Calculated properties

r2SCAN run on an O vacancy near the interface of SiO2 on Si3N4 (model 2), 3.2 Å into the amorphous SiO2 from interface 1, at a site bonded to 2 Si (remark: one site in one model; the same calculation in HSE06 missed its lab check) finished: 0/-1 trap level above the valence band edge of amorphous Si3N4 = 3.33 eV